With r2SCAN, we obtain for Fr₆H₂BrCl₃ (Cm) (-3% (100) biaxial strain) a calculated electronic band gap of 3.01 eV. Calculations on the lanthanum copper tin sulfide LaCuSnS₃ (P2₁/m) (+2% (001) biaxial strain) with AM05 yield a calculated electronic band gap of 1.24 eV. Calculations on CaZn₇S₅Se₃ (P3m1) with HSE06 yield a calculated electronic band gap of 2.41 eV. Calculations on Cs2RbTlCl4 (I4/mmm) (+1% uniaxial strain along [001]) with HSE06 yield a calculated electronic band gap of 4.98 eV. Calculations on intermetallic WAl (Fd3̄m) with PBEsol yield a calculated electronic band gap of 0.00 eV. With PBEsol, we obtain for Nb₂Ti₂CN (Pm) (fixed Hf₂Ti₂CN cell) a calculated electronic band gap of 0.00 eV. Calculations on AlGa₄N₄P (Cm) with evGW0@r2SCAN yield a calculated electronic band gap of 1.39 eV. Calculations on the lithium gold bismuth chloride LiAu₂BiCl₆ (R3̄) with CAM-B3LYP yield a calculated electronic band gap of 6.27 eV. Calculations on intermetallic MnCo₂Sn₃ (Cmmm) (-1% (100) biaxial strain) with HSE06 (remark: doubtful: it relaxed to a cell whose proportions differ from the given one's by over 8%) yield a calculated electronic band gap of 0.00 eV. Calculations on InSeO₃F (P2₁/m) with HSE06 yield a calculated electronic band gap of 4.41 eV. With PBEsol, we obtain for YBiO₂S (P3m1) a calculated electronic band gap of 2.36 eV. With HLE17, we obtain for SnGeSi (P-3m1) (+1.5% biaxial strain in the (0001) plane) a calculated electronic band gap of 0.00 eV.